Formula & Symmetry & Method & Remark & Result & experimental value \\
\hline
Co3Ag3Sb4 & I-43d & r2SCAN+rVV10 & - & volume per atom 19.1 Å3/atom & - \\
Y2MgSiO6 & P2_1/c & r2SCAN+U & - & formation energy -3.57 eV atom⁻¹ & - \\
W2CuSn & R-3m & r2SCAN & - & volume per atom 17.7 Å3/atom & - \\
GaTi2SiN5 & P-3m1 & r2SCAN & - & volume per atom 12.8 Å3/atom & - \\
CrNi2Ir & Pmmn & r2SCAN & - & calculated electronic band gap 0.00 eV & - \\
Pt3P4 & P1 & r2SCAN+rVV10 & - & density ρ 10.67 g cm⁻³; energy above the convex hull of competing phases 75 meV per atom; atomisation energy per atom 5.28 eV atom⁻¹; N(EF) 0.22 per eV per atom & - \\
antifluorite lithium oxide & - & r2SCAN & - & formation energy -1.98 eV atom⁻¹ & formation enthalpy -599 kJ/mol, or -2.07 eV/atom (298 K) \\
Na2YBe2Ni7Al12O36 & Pm & r2SCAN & the magnetic order is undecided & total magnetic moment per atom 0.05 μ_B/atom & - \\
AgIn6Ti16Se32 & R3m & r2SCAN & the magnetic order is undecided & largest atom-resolved magnetic moment 1.14 μ_B; spontaneous magnetization 0.03 T; energetic preference for ferromagnetism over the lowest-lying alternative ordering -5 meV per magnetic atom & - \\
TiIrBe2 & Fm-3m & r2SCAN & - & total magnetic moment per atom 0.00 μ_B/atom & - \\
(010)-oriented RbCdInBi2 surface & Cmme & r2SCAN & - & vacuum work function 2.22 eV & - \\
Sr6(O2)7 & C2/m & r2SCAN & the magnetic order is undecided & largest atom-resolved magnetic moment 0.57 μ_B; spontaneous magnetization 0.00 T; energetic preference for ferromagnetism over the lowest-lying alternative ordering -2 meV per magnetic atom & - \\